According to DFT (PBE), the Ta₃Mo₃N₄(110) surface (P4mm) (4.3 Å thin film) has an average nearest-neighbor distance ⟨dNN⟩ of 2.105 Å, a film thickness measured between the outermost atomic centers of 2.528 Å and a minimum interatomic distance of 2.048 Å. At the DFT (PBEsol) level, the rutile-type silica(100) surface (6.3 Å thin film) shows an average nearest-neighbor distance ⟨dNN⟩ of 1.728 Å, a film thickness measured between the outermost atomic centers of 5.979 Å and a minimum interatomic distance of 1.692 Å. At the r2SCAN meta-GGA level, the AgInSn(112̄0) surface (P3m1) (8.7 Å thin film) shows an average nearest-neighbor distance ⟨dNN⟩ of 2.834 Å, a film thickness measured between the outermost atomic centers of 7.123 Å and a minimum interatomic distance of 2.790 Å. According to DFT (PBE), the WMoN₂(100) surface (Imm2) (5.7 Å thin film) has an average nearest-neighbor distance ⟨dNN⟩ of 2.093 Å, a film thickness measured between the outermost atomic centers of 4.150 Å and a minimum interatomic distance of 2.057 Å.